{"compound": "HfO5SeZr", "space_group": "Pm, monoclinic", "system": "-1.5% uniaxial strain along [010], other dimensions held", "method": "HSE06+D3", "calculated minimum direct band gap [eV]": 1.792, "energy relative to the unstrained structure [meV/atom]": 3.334, "uniaxial stress (tension positive) [GPa]": -4.990}
{"compound": "GeC (germanium carbide)", "space_group": "R-3m, rhombohedral", "method": "HSE06@PBE", "calculated minimum direct band gap [eV]": 2.632}
{"compound": "In4Al2P3As3", "space_group": "P3m1", "method": "DFT (PBEsol)", "calculated minimum direct band gap [eV]": 0.531}
{"compound": "HfPt2Se6", "space_group": "C2/m, monoclinic", "method": "HSE06 hybrid DFT", "calculated minimum direct band gap [eV]": 1.490}
{"compound": "Cd2Hg3S2Se3", "space_group": "Cm", "system": "-1.2% biaxial strain in the (100) plane", "method": "B1WC", "calculated minimum direct band gap [eV]": 0.488}
{"compound": "NbVRu3Si2", "space_group": "R3m", "system": "+2% biaxial strain in the (0001) plane", "method": "SCAN", "remark": "doubtful: the gap is so narrow that the bands may be crossed or inverted", "calculated minimum direct band gap [eV]": 0.741}
{"compound": "C4H4GaI3N2", "space_group": "P-1, triclinic", "method": "optPBE-vdW", "calculated minimum direct band gap [eV]": 2.180}
{"compound": "Cu2Se3Si", "space_group": "Cc, monoclinic", "method": "B3LYP", "calculated minimum direct band gap [eV]": 1.721}
{"compound": "ordered Cd0.75Mg0.125Zn0.125S0.75Se0.25", "space_group": "Fmm2, orthorhombic", "system": "+3.6% biaxial strain in the (010) plane, other dimensions held", "method": "GLLB-SC", "calculated minimum direct band gap [eV]": 1.948}
{"compound": "Ba2O5Sc2", "space_group": "P4/mmm, tetragonal", "method": "DFT-LDA", "calculated minimum direct band gap [eV]": 1.435}
{"compound": "Ca2AgBiS4", "space_group": "P2/m", "method": "HSE06 hybrid DFT", "calculated minimum direct band gap [eV]": 2.111}
{"compound": "beta-Zn2V2O7", "space_group": "C2/m", "system": "-4.5% biaxial strain in the (001) plane, other dimensions held", "method": "v2-sregTM", "calculated minimum direct band gap [eV]": 2.590}
{"compound": "CaGe4O9", "space_group": "C2", "method": "GW (G₀W₀@r2SCAN)", "calculated minimum direct band gap [eV]": 5.790}
{"compound": "YScCO", "space_group": "P63mc", "method": "HSE06 hybrid DFT", "calculated minimum direct band gap [eV]": 2.202, "median energy of optical excitations [eV]": 4.951}
{"compound": "InGaB4As6", "space_group": "Cm", "system": "-2% uniaxial strain along [001]", "method": "PBE0", "calculated minimum direct band gap [eV]": 1.732}
{"compound": "ordered Ge0.5Si0.5O2", "space_group": "I41md, tetragonal", "system": "-1.5% biaxial strain in the (001) plane", "method": "BEEF-vdW", "calculated minimum direct band gap [eV]": 2.925}